Simulation summary

PBEsol+SOC gives a (100)-oriented surface of Ir2USi2 [P4/nmm] (6.1 Å thick) (remark: not the ground state) a magnetic moment of 0.33 μB/atom. r2SCAN meta-GGA gives NiMn2Cr [P4/mmm] (remark: doubtful) a magnetic moment of 1.25 μB/atom. WC predicts that Au6Pd2Cr [C2/m] (remark: not the ground state) has a magnetic moment of 0.45 μB/atom. r2SCAN meta-GGA gives a (10-10) slab of CoKCl3 (around 12 Å in thickness, indices relative to the ordered structure's axes, outermost K exchanged for Na) a magnetic moment of 0.60 μB/atom. r2SCAN meta-GGA predicts that Hf7ZrV6Fe6W4 [R3m] has a magnetic moment of 0.35 μB/atom. HSE06+D3(BJ) gives NiI3 [R-3] a magnetic moment of 0.25 μB/atom. HSE06 hybrid DFT gives Cu2Ag2Co3 [I4mm] a magnetic moment of 0.85 μB/atom. HSE06 hybrid DFT predicts that the (010) surface of FeCo3Ge [Cmcm] (14.1 Å film) has a magnetic moment of 1.58 μB/atom. GGA-PBEsol predicts that a (11-20)-oriented surface of TiCdInCl6 [P312] (13.2 Å thick) has a magnetic moment of 0.11 μB/atom. HSE06 hybrid DFT predicts that the (10-10) surface of WCo [R-3m] (5.4 Å film) has a magnetic moment of 0.87 μB/atom. GGA-PBEsol gives a (111)-oriented surface of ReTl2Cl6 [Fm-3m] (22.5 Å thick) (remark: not the ground state) a magnetic moment of 0.33 μB/atom. r2SCAN+rVV10 gives a (10-10)-oriented surface of CrTaN [P31m] (8.7 Å thick) (remark: doubtful: the run may have ended in a false, metastable or unconverged electronic or spin state) a magnetic moment of 0.68 μB/atom.